Simulation summary

With r²SCAN, we obtain for zirconium disilicide (ZrSi2) [Cmcm] (C49 structure, axes c < a < b, in shear on (010) along [001], other stresses relaxed) a relative volume change at 17.5% shear strain of 3.3 %, a relative volume change at 19.2% shear strain of 3.9 % and a relative volume change at 21% shear strain of 4.5 %.
Calculations on titanium diboride (TiB2) [P6/mmm] (AlB2-type, uniaxial tension along [2-1-10], other stress components relaxed) with r²SCAN (remark: past the first instability in r2SCAN) yield a volume strain εV in tension at ε = 20% of 15.7 %, a volume strain εV in tension at ε = 22.5% of 17.6 %, a volume strain εV in tension at ε = 25% of 19.6 %, a volume strain εV in tension at ε = 27.5% of 21.6 %, a volume strain εV in tension at ε = 30% of 23.4 % and a volume strain εV in tension at ε = 32.5% of 25.4 %.
Calculations on common salt (NaCl) [Fm-3m] (stretched along [111], otherwise unconstrained) with r²SCAN (remark: past the first instability in r2SCAN) yield a volume strain εV in tension at ε = 52.5% of 53.8 %, a volume strain εV in tension at ε = 55% of 58.4 %, a volume strain εV in tension at ε = 57.5% of 63.4 % and a volume strain εV in tension at ε = 60% of 68.7 %.
With r²SCAN, we obtain for scandium trialuminide (Al3Sc) [Pm-3m] (L12, [110] uniaxial compression, all other stresses zero) (remark: past the first instability in r2SCAN) a relative volume change at 30% compressive strain of -21.5 %.